{"compound": "scheelite-type ZrSiO4", "system": "neutral vacant Zr site, 24-atom cell, from the pure elements", "method": "DFT-PBEsol", "remark": "doubtful", "defect formation enthalpy ΔH_f [eV]": 17.0}
{"compound": "NiCoHfSi2", "space_group": "I-4m2", "method": "r²SCAN+rVV10", "DOS within ~0.4 eV of E_F [states/eV per atom]": 0.409, "spin polarization around the Fermi energy [%]": 4.35, "largest on-site spin moment [Bohr magnetons]": 0.845}
{"compound": "L10 CoPt", "space_group": "P4/mmm", "system": "(101) surface, 10.9 Å film", "method": "DFT-PBE", "net spin moment [μ_B/atom]": 1.1}
{"compound": "BN", "space_group": "P-6m2", "system": "neutral N interstitial, 36-atom cell, N-rich", "method": "DFT (LDA)", "remark": "doubtful: it includes the strain energy of another functional's geometry", "defect formation enthalpy ΔH_f [eV]": 4.6}
{"compound": "GeSb2SeTe3", "space_group": "R3m", "system": "sheet, 1 layer", "method": "rev-vdW-DF2", "remark": "doubtful: the k-points may have missed a band edge, or a crossing of bands", "conduction-band effective mass [m_e]": 0.10}
{"compound": "BSb", "system": "thin (110)-oriented layer, about 8 Å thick, with N for the outermost Sb", "method": "DFT-PBEsol", "E_vac − E_VBM [eV]": 5.5}
{"compound": "Si4Ge3C", "space_group": "P-43m", "system": "Ge-site As, 1 in 12", "method": "DFT-PBE", "energy of substitution [eV]": 0.0}
{"compound": "TiZrHfGeO8", "space_group": "I-4", "method": "DFT-PBEsol", "conduction-band effective mass [m_e]": 2.36}